First-principles data

formula, case, theory, remark, result
amorphous SiO2 with 4.1 OH per nm², "tetrakis(tert-butoxo)hafnium adsorbed on a full inhibitor layer of bis(dimethylamino)dimethylsilane (bound by SiMe2(NMe2)2 + H* → SiC4H12N* + C2H7N; 2.1 per nm²), 1.45 nm² cell", rev-vdW-DF2//r2SCAN+rVV10, not checked against measurements; crowded by its periodic images; one patch of a glass that a learned potential made; the slab has a lower form, "molecular adsorption energy, E(surface + molecule) − E(surface) − E(molecule) -0.86 eV"
bare Mo(110), "ordered monolayer of the thiol C8H18S (R-SH → RS* + ½ H2, R = octyl)", BEEF-vdW on rev-vdW-DF2 geometries, this kind of calculation missed its lab check, "energetically most favorable coverage on a per-molecule basis (out of 3.58, 4.09 and 4.77) 3.58 molecules/nm²"
Ga-substituted polar orthorhombic Hf0.5Zr0.5O2 with Ga on 12.5% of cation sites and 3.12% of the O sites vacant to compensate it, "(111) film, 0% biaxial strain, Hf14Zr14Ga4O62 SQS cell, single domain, axis 1 = long axis, axis 3 ∥ P (fluorite reference)", DFT-PBEsol, not checked against measurements, C11 308 GPa; C22 346 GPa; C33 354 GPa; C23 121 GPa; C13 93 GPa; C12 123 GPa
low-density amorphous InGaZnO4 (5.53 g/cm³), "O atom (neighbours Ga at 1.83 Å (which has 4 O), Ga at 1.83 Å (4 O), In at 2.08 Å (5 O)), no defects, quench #4, broadening = 1 eV, energy calibrated to expt. ZnO peak", r2SCAN with half a core hole, such values missed their lab check; a learned potential made the glass, onset energy of the oxygen K-edge NEXAFS spectrum at the 0.25 Mb level 533.18 eV; center of gravity of the O K-edge absorption from 528 to 548 eV 539.13 eV; O K-edge XAS peak position (1st of 2 peaks) 535.5 eV; energy of the 2nd of 2 maxima in the oxygen K-edge X-ray absorption spectrum 538.1 eV
baddeleyite-type HfO2, "N interstitial (N_i), net magnetization 0 μB (q = -1), 1 μB (q = -2)", DFT-r2SCAN, one charge is never the lowest (negative U); this method missed its lab check, (-/2-) thermodynamic transition level above the valence band edge 3.49 eV; (-/2-) thermodynamic transition level below the conduction band edge 1.09 eV
"SiH4/wz-ZnO(10-10), hydroxylated (terminal OH: 3.0 nm⁻², bridging OH: 3.0 nm⁻², H2O: 3.0 nm⁻²)", "molecular adsorption, coverage 0.75 nm⁻²", ωB97M-V//r2SCAN+rVV10, not checked against measurements, "E_slab+ads − E_slab − E_ads,free -0.32 eV"
conversion of the ring species cyclo[CH2CH2CH2CH2CH2CH]* to cyclo[CH2CH2CH2CH2CHCH]* with release of H* onto Ru(0001), -, harmonic transition-state theory on rev-vdW-DF2, this method missed its lab check on barriers, "200 °C forward rate constant, log10(k/s⁻¹) 10.9; 300 °C forward rate constant, log10(k/s⁻¹) 11.3; 400 °C forward rate constant, log10(k/s⁻¹) 11.6; 300 °C reverse rate constant per site at unit coverages, log10(k/s⁻¹) 6.1"
the reaction CH2CCHCH* + O* → CH2CCHC* + OH* on Rh(111), -, RPBE//rev-vdW-DF2, not checked against measurements, ΔE of reaction with adsorbates at infinite separation 0.31 eV
gas-phase ion-pair formation e⁻ + AlH3(NMe3) → AlH3⁻ + NMe3⁺ + e⁻, -, CCSD(T)//ωB97X-D3(BJ), not checked against measurements, thermodynamic threshold energy at 0 K 8.86 eV
the gas-phase dissociation WO2I2⁺ → WOI2⁺ + O, -, ωB97M-V//ωB97X-D3(BJ), not checked against measurements, ΔE of dissociation at 0 K 5.01 eV
amorphous Ga-Zn oxide (Ga:Zn = 1:5), "Ga atom (bonded to 4 O; 3.72 Å from the defect) at an O vacancy holding one H (charge +1; as H on metal; the missing O was bonded to 2 Ga and 1 Zn; nearest metals Ga at 1.7 Å, Zn at 1.8 Å, Ga at 3.0 Å, Zn at 3.5 Å and Zn at 3.5 Å)", DFT-r2SCAN, such values missed their lab check; a learned potential made the glass; includes a lasting rearrangement of the glass, ⁷¹Ga quadrupolar coupling constant C_Q 18.0 MHz; EFG asymmetry parameter η 0.32
5-atom Sb cluster on single-layer hexagonal BN, unreacted with the surface, r2SCAN+rVV10, this method missed its lab check, energy of the heaped or upright form less the flat-lying form -2.13 eV